[optB86b-vdW] a 5-layer stack of H-MoTe2 in AbA BcB CaC BcB CaC stacking, sites lettered from the bottom, anions in capitals (remark: not checked against measurements): valence band edge referenced to the upper vacuum level = -4.989 eV, energy of the conduction band bottom with the top-side vacuum level set to zero = -4.154 eV